Task: estimate the GGA-PBEsol result for Li1 Na1 Nb1 O6 Ta1 (R3).
Answer: CBM effective mass 1.15 m0

Task: estimate the rev-vdW-DF2 result for CsGaS2-mC16 (C2/c).
Answer: CBM effective mass 0.31 m0

Q: What does PBE+D3(BJ) give for a freestanding sheet of S3 Se7 Sn5 (Cm) (1 ML) (remark: doubtful)?
A: The CBM effective mass is 0.34 m0.

Q: What does DFT-LDA give for boron nitride (P-6m2)?
A: The CBM effective mass is 0.86 m0.